Computed values

Compound, Space group, Functional, Remark, Calculated E_gap [eV], experiment
SrLa2Sb2Se3, P4/nmm, r2SCAN+rVV10, -, 0.00, -
Bi3Gd3Ca2TeO13, "C2/m, #12", HSE, -, 2.29, -
Nb2LiKO4, "P-3m1, #164", r²SCAN, -, 1.77, -
Li2N2H6Te, "P-3m1, #164", G0W0 with spin-orbit coupling, -, 2.71, -
Sc2O3, "R-3c, #167", HSE, -, 6.04, "Sc2O3 (cubic, Ia-3): band gap = 6.0 eV"
SnCoDy, "Pnma, #62", r²SCAN, 4f levels left out, 0.00, -
Ti16Lu15PbO56, "R-3m, #166", HSE, -, 1.73, -
MoWCu2O8, "C2/m, #12", r²SCAN, -, 0.58, -
Cu2Ce7O16, "Fddd, #70", r2SCAN+U, -, 1.43, -
AlPd2CsGe, "P4/nmm, #129", r2SCAN+rVV10, -, 0.00, -
PtCa2O4, "P-62m, #189", HSE, -, 2.81, -
LuAsO3, "Pnma, #62", HSE, -, 3.92, -
YMoS3, R-3, HSE, -, 2.11, -
BaTbPt4, F-43m, r²SCAN, 4f levels left out, 0.00, -
cubic ZrO2, -, HSE, -, 4.98, "band gap = 5.8 eV (cubic fluorite, indirect)"
Ga5Al3TiO14, P1, GGA-PBEsol, -, 2.86, -